HSE06 on r2SCAN geometries gives an In atom (bonded to 4 O; to 5 O without the defect; 2.32 Å from the defect) at an O vacancy (charge +2; the missing O was bonded to 2 In and 1 Ga; nearest metals In at 2.1 Å, In at 2.3 Å, Ga at 2.7 Å, Ga at 3.3 Å and Ga at 3.9 Å) in InGaZnO<sub>4</sub> (amorphous, low density, 4.75 g/cm³) (remark: such values missed their lab check, which had only other elements; a learned potential made the glass) a quadrupole coupling C_Q of ¹¹⁵In of -323 MHz.